Simulation summary

crystal; space group; functional; remark; result
PaSnGe; Cmcm, No. 63; PBEsol; -; E_f -0.4 eV per atom
Sm6WO12; R-3; r2SCAN; 4f moments left out; magnetic moment per atom 0.0 μB per atom
Ti6PdZn; F4132; r2SCAN+rVV10; -; "modulus of rigidity 54 GPa; Young's modulus 143 GPa"
LiSmSi; Pnma; vdW-DF-cx; -; E_f -0.6 eV per atom
BaCaSi4O10; P4/ncc, No. 130; HSE06; -; "computed E_g^dir 6.01 eV; computed electronic band gap E_g with SOC included 6.01 eV"
BaCu3MnN3; P-6m2, No. 187; r2SCAN; -; magnetic moment per atom 0.0 μB per atom
Nb3Sb2Te5; I-43m; r2SCAN+rVV10; -; volume 24 Å^3/atom
PdAg15; P-6m2, No. 187; r2SCAN+rVV10; -; E_f 0.0 eV per atom
CaAu8Al4(310) surface; I4/mmm, No. 139; r2SCAN; -; WF 4.4 eV
ReSiB; I4mm, No. 107; r2SCAN; -; magnetic moment per atom 0.0 μB per atom
HgCdSeS; I2_12_12_1, No. 24; r2SCAN+rVV10; -; computed energy gap 0.4 eV
TaMo2C3; P6_3/mmc, No. 194; PBEsol; -; volume 10 Å^3/atom